DFT results

| formula | symmetry | method | net magnetic moment μ [μ_B/atom] |
|---|---|---|---|
| Na3SrTa4O12 | Im-3 | DFT-r2SCAN | 0.00 |
| Be2Nb2O7 | C2 | DFT-HSE06 | 0.00 |
| Ba₄P₂O | Cmce, orthorhombic | DFT-r2SCAN | 0.00 |
| MnCoRhSi | F-43m | DFT-r2SCAN | 1.25 |
| Al₂CaSiS₆ | P4/ncc, tetragonal | DFT-r2SCAN | 0.00 |
| MgHf2Ir4Cd | I41/amd | DFT-PBEsol | 0.00 |
| Au₂Ag₃Ba | P6/mmm, hexagonal | DFT-r2SCAN | 0.00 |
| ZrHf₂N₄ | Cmcm, orthorhombic | DFT-HSE06 | 0.00 |